When a substitutional F impurity at the O site in tetragonal ordered Ba0.8Sr0.2O (space group I4/m) is calculated with a hydrogen-like model (on r2SCAN's band mass) (remark: a hydrogen-like estimate), the defect's deepest level by HSE06, from the nearer band edge is 0.00 eV and the dopant donor level below the conduction-band bottom, by HSE06 is 0.00 eV. We ran a hydrogen-like model (on r2SCAN+rVV10's band mass) on an interstitial H atom in tetragonal lithium indate (space group I4_1/amd) (remark: a hydrogen-like estimate) and found that its defect's deepest level by HSE06, from the nearer band edge is 0.01 eV and its interstitial hydrogen's donor level below the conduction-band bottom, by HSE06 is 0.01 eV. When a substitutional La impurity at the Sr site in antiperovskite Sr3GeO (space group Pnma) is calculated with a hydrogen-like model (on r2SCAN+rVV10's band mass) (remark: a hydrogen-like estimate), the defect's deepest level by HSE06, from the nearer band edge is 0.00 eV and the La's donor level below the conduction-band bottom, by HSE06 is 0.00 eV. When a substitutional F impurity at the O site in orthorhombic PbVO3Cl (space group Pnma) is calculated with the study of a defect in HSE06 (on r2SCAN+rVV10's structures), the defect's deepest level by HSE06, from the nearer band edge is 0.94 eV and the dopant donor level below the conduction-band bottom, by HSE06 is 0.94 eV. We ran a hydrogen-like model (on r2SCAN's band mass) on a substitutional F impurity at the O site in monoclinic Rb3AlO3 (space group P2_1/c) (remark: a hydrogen-like estimate) and found that its defect's deepest level by HSE06, from the nearer band edge is 0.08 eV and its dopant donor level below the conduction-band bottom, by HSE06 is 0.08 eV. We ran a hydrogen-like model (on r2SCAN's band mass) on a substitutional Al impurity at the Zn site in orthorhombic CdZn2F6 (space group Pnma) (remark: a hydrogen-like estimate) and found that its defect's deepest level by HSE06, from the nearer band edge is 0.09 eV and its Al's donor level below the conduction-band bottom, by HSE06 is 0.09 eV. When a substitutional Al impurity at the Be site in tetragonal ZnBeO2 (space group I-42d) is calculated with a hydrogen-like model (on r2SCAN's band mass) (remark: a hydrogen-like estimate), the defect's deepest level by HSE06, from the nearer band edge is 0.07 eV and the dopant donor level below the conduction-band bottom, by HSE06 is 0.07 eV. When a substitutional Br impurity at the O site in orthorhombic Cd3SiO4F2 (space group Cmc2_1) is calculated with a hydrogen-like model (on r2SCAN's band mass) (remark: a hydrogen-like estimate), the defect's deepest level by HSE06, from the nearer band edge is 0.04 eV and the Br's donor level below the conduction-band bottom, by HSE06 is 0.04 eV. When a substitutional In impurity at the Zn site in monoclinic Zn3Mo2O9 (space group P2_1/m) is calculated with the study of a defect in HSE06 (with r2SCAN's lattice and size correction), the defect's deepest level by HSE06, from the nearer band edge is 0.91 eV and the In's donor level below the conduction-band bottom, by HSE06 is 0.91 eV. We ran a hydrogen-like model (on r2SCAN's band mass) on a substitutional F impurity at the O site in Gd2S3-type scandium sesquioxide (space group Pnma) (remark: a hydrogen-like estimate) and found that its defect's deepest level by HSE06, from the nearer band edge is 0.01 eV and its F's donor level below the conduction-band bottom, by HSE06 is 0.01 eV. We ran a hydrogen-like model (on r2SCAN's band mass) on Al on Zn's site in Zn2Sn2As3N (space group C2) (remark: a hydrogen-like estimate) and found that its defect's deepest level by HSE06, from the nearer band edge is 0.00 eV and its Al's donor level below the conduction-band bottom, by HSE06 is 0.00 eV. When a substitutional Cl impurity at the S site in rhombohedral ordered Mg0.5Cd0.5S (space group R-3m) is calculated with a hydrogen-like model (on r2SCAN+rVV10's band mass) (remark: a hydrogen-like estimate), the defect's deepest level by HSE06, from the nearer band edge is 0.01 eV and the Cl's donor level below the conduction-band bottom, by HSE06 is 0.01 eV. We ran a hydrogen-like model (on r2SCAN's band mass) on a substitutional Br impurity at the S site in monoclinic ordered MgSe0.2S0.8 (space group C2/m) (remark: a hydrogen-like estimate) and found that its defect's deepest level by HSE06, from the nearer band edge is 0.02 eV and its Br's donor level below the conduction-band bottom, by HSE06 is 0.02 eV.